Calculations on a Si atom (bonded to 2 N and 2 C) of intact adsorbed SiMe2(NMe2)2 on amorphous HfO<sub>2</sub> with a surface fluorine density of 6.7 nm⁻² (coverage 0.84 × 10¹⁴ cm⁻²) with PBEsol ΔSCF on r2SCAN+rVV10 geometries (remark: not checked against measurements; one small patch, and a learned potential made the glass; the surface is metastable, as it has a lower form) yield a ΔE<sub>b</sub>(Si 2p3/2) vs. gas-phase (CH3)2Si[N(CH3)2]2 (Si bonded to 2 N and 2 C) of 1.48 eV.